DFT results

Compound  Space group  System  Method  Remark  Result
Ni5Pt3  C2/m, no. 12  -  PBEsol+DMFT  -  largest persistent d-electron local moment in the paramagnet 0.435 μB; maximum instantaneous local moment of a d shell 1.061 μB
AlGa3InSb5  Cm, no. 8  (010) slab, 8.8 Å film  HISS+SOC  -  calculated min. direct gap 1.304 eV
CuPN2  I-42d, no. 122  Sc atom occupying a Cu lattice site (ScCu), 1 in 8  SCAN+rVV10  doubtful: it includes the strain energy of another functional's geometry  energy of substitution 0.34 eV
Al3InN2As2  P3m1, no. 156  (11-20) slab, 3.6 Å film  DFT-r2SCAN  -  electron affinity (EA) 3.42 eV